We ran r2SCAN on PdSi (palladium monosilicide) (Pnma) (MnP prototype, b < a < c setting, [010] tensile loading, other stresses relaxed to zero) and found that its spacing of the Si-Si neighbours stretched most by the load at 0% strain in tension is 2.762 angstrom, its spacing of the Si-Si neighbours stretched most by the load at 1% strain in tension is 2.773 angstrom, its spacing of the Si-Si neighbours stretched most by the load at 2.5% strain in tension is 2.790 angstrom, its spacing of the Si-Si neighbours stretched most by the load at 5% strain in tension is 2.821 angstrom, its spacing of the Si-Si neighbours stretched most by the load at 7.5% strain in tension is 2.857 angstrom and its spacing of the Si-Si neighbours stretched most by the load at 10% strain in tension is 2.900 angstrom.
We ran r2SCAN on the Σ3 (111)[1-10] symmetric tilt grain boundary in fluorite NiSi2 (pulled along its normal at 0 K with the lateral lattice held, 30-site bicrystal 3.8 Å across at its narrowest with boundaries 16 Å apart, 450 eV cutoff, strain counted from the clean bicrystal's length) and found that its interatomic distance of the Si-Si pair the load elongates most, at the ideal strength point is 2.92 angstrom, its maximum cavity radius at peak stress, measured to the closest nucleus is 2.6 angstrom and its maximum interatomic lateral slip at the point of maximum stress is 0.0 angstrom.